gas-phase abstraction Pt(CH3)3Cp + NH2 → Pt(CH2)(CH3)2Cp + NH3 | PW6B95-D3(BJ)//ωB97X-D3(BJ) (remark: the same calculation in ωB97M-V missed its lab check on activation energies) | ΔH‡(298 K) relative to separated reactants on the doublet surface: 14.1 kJ mol⁻¹
the gas-phase protolysis In(CH3)3 + (CH3)3CNH2 → In((CH3)3CNH)(CH3)2 + CH4 | ωB97M-V//ωB97X-D3(BJ) (remark: this method missed its lab check on activation energies) | activation enthalpy at 298 K relative to the separated reactants on the singlet surface: 64.3 kJ mol⁻¹
the gas-phase protolysis Ru(C2H5)Cp(CO)2 + HBr → Ru(C2H5)Br(CO)2 + CpH | PW6B95-D3(BJ)//ωB97X-D3(BJ) (remark: the same calculation in ωB97M-V missed its lab check on activation energies) | activation enthalpy at 298 K relative to the separated reactants on the singlet surface: 112.7 kJ mol⁻¹
homogeneous gas reaction SiH2I2 + SiF2 → SiH2ISiF2I (bond insertion) | PW6B95-D3(BJ)//ωB97X-D3(BJ) (remark: the same calculation in ωB97M-V missed its lab check on activation energies) | activation enthalpy at 298 K relative to the separated reactants on the singlet surface: 39.3 kJ mol⁻¹
Rh(C2H4)2(acac) + HF → RhH(C2H4)2(acac)F (gas phase, oxidative addition), acac: acetylacetonate | ωB97M-V//ωB97X-D3(BJ) (remark: this method missed its lab check on activation energies) | activation enthalpy at 298 K relative to the separated reactants on the singlet surface: 154.7 kJ mol⁻¹
gas-phase protolysis Pt(CH3)2(cod) + CH3SH → Pt(CH3S)(CH3)(cod) + CH4, cod: 1,5-cyclooctadiene | ωB97M-V//ωB97X-D3(BJ) (remark: this method missed its lab check on activation energies) | activation enthalpy at 298 K relative to the separated reactants on the singlet surface: 106.3 kJ mol⁻¹
gas-phase protolysis Cu(P(CH3)3)Cp + HCOOH → Cu(P(CH3)3)(HCOO) + CpH | PW6B95-D3(BJ)//ωB97X-D3(BJ) (remark: the same calculation in ωB97M-V missed its lab check on activation energies) | activation enthalpy at 298 K relative to the separated reactants on the singlet surface: 23.5 kJ mol⁻¹
gas-phase reaction HfCl3I + HI → HfCl2I2 + HCl | PW6B95-D3(BJ)//ωB97X-D3(BJ) (remark: the same calculation in ωB97M-V missed its lab check on activation energies) | activation enthalpy at 298 K relative to the separated reactants on the singlet surface: 31.6 kJ mol⁻¹